Simulation summary

Task: estimate the r2SCAN ΔSCF result for an Al atom (bonded to 1 N at 1.81 Å and 3 O at 1.81 to 1.84 Å; bonded to the added N; 3.6 Å into the amorphous Al2O3 from the electrode's outer plane) at N on O's site (2.1 Å into the amorphous Al2O3 from the electrode's outer plane) in a stack of amorphous Al2O3 sandwiched between TiN(001) electrodes (remark: atoms' shifts narrowly missed their lab check; one small model of the interface; the stack has a lower, rebuilt form; the oxide's binding energies are probably too high).
Answer: Fermi-level-referenced Al 2p binding energy (calibrated with one measured line) 75.45 eV

Task: estimate the r2SCAN ΔSCF on HSE06 geometries result for an added Al atom (bonded to 5 O at 1.77 to 2.00 Å; 1.0 Å into the monoclinic HfO2 from the interface) at an O vacancy with 2 Al in place of 2 Hf beside it (charge +2; 1.2 Å into the monoclinic HfO2 from the interface) in a stack of monoclinic HfO2(001) on amorphous SiO2 (remark: atoms' shifts narrowly missed their lab check; one small model of the interface; atoms move off their sites).
Answer: core-level Al 2p binding energy (from the valence band maximum of monoclinic HfO2, calibrated to one measured line) 73.55 eV

Task: estimate the r2SCAN ΔSCF result for an added Al atom (bonded to 2 O at 1.71 to 1.84 Å and 2 N at 1.90 to 1.91 Å; 1.0 Å outside the electrode's outer plane) at Al on Ti's site (1.0 Å outside the electrode's outer plane) in a stack of (010)-oriented monoclinic ZrO2 between two (001)-oriented TiN electrodes with O added at an areal density of 5.5 nm⁻² (remark: atoms' shifts narrowly missed their lab check; one small model of the interface; atoms move off their sites; the oxide's binding energies are probably too high).
Answer: Fermi-level-referenced Al 2p binding energy (calibrated with one measured line) 73.83 eV